Relaxed structures from a DFT study of a free-standing (001) film of 6 cation layers cut from polar orthorhombic (Pca21) Hf0.5Zr0.5O2; polar axis c, Hf and Zr in alternate planes, with 2 × (O replaced by NH) on each face per 26 Å² cell, faces named by its polarization as cut

They can include metastable forms, forms that only their symmetry keeps from distorting, and reference structures, such as a clean host or a free molecule. Many lattices were held, and may come from another functional. Learned potentials proposed many of the starting structures, and made any amorphous part.

A film (4 H, 6 Hf, 4 N, 20 O and 6 Zr atoms), relaxed in r2SCAN+rVV10:
40
Lattice="5.0381 0 0 -0.0016 5.2489 0 0 0 31.4" pbc="T T F"
H 1.708 0.868 6.975
H 0.591 1.906 7.56
N 1.362 1.289 7.836
O 4.379 3.655 8.382
Zr 2.809 2.548 9.065
Hf 0.388 5.049 9.437
O 3.876 1.058 9.724
N 1.97 3.965 10.216
O 1.474 1.367 10.589
O 4.632 4.353 11.225
Hf 2.942 0.235 11.577
Zr 0.828 2.866 11.944
O 4.151 1.753 12.271
O 2.358 4.009 12.96
O 1.851 1.267 13.199
O 0.078 3.521 13.884
Zr 3.425 2.401 14.182
Hf 1.233 5.034 14.604
O 4.564 0.87 14.895
O 2.77 3.907 15.583
O 2.266 1.344 15.819
O 0.472 4.38 16.507
Hf 3.803 0.217 16.797
Zr 1.61 2.85 17.22
O 4.957 1.731 17.517
O 3.185 3.984 18.203
O 2.677 1.242 18.441
O 0.885 3.498 19.131
Zr 4.207 2.385 19.457
Hf 2.094 5.017 19.824
O 0.403 0.897 20.174
O 3.562 3.884 20.812
N 3.066 1.286 21.184
O 1.16 4.195 21.677
Hf 4.648 0.203 21.963
Zr 2.227 2.704 22.334
O 0.657 1.598 23.017
N 3.673 3.964 23.565
H 4.445 3.348 23.841
H 3.326 4.385 24.425
